Calculated properties

According to RPBE on rescaled r²SCAN geometries, the defect pair formed by two off-centre Cl-on-Ru substitutionals in ruthenium metal in #194 (supercell size: 96 sites) (remark: not checked against measurements; may include binding to the vacancy beside Cl; the two sharing one site, which wasn't tried, may be lower; only an order of magnitude, with no vibrational entropy) has a log10 of the equilibrium pairing constant (the pairs' concentration over the product of the lone atoms', all per host atom, in dilute solution at 100 °C) of 14.5 and a log10 of the equilibrium pairing constant (the pairs' concentration over the product of the lone atoms', all per host atom, in dilute solution at 400 °C) of 8.2.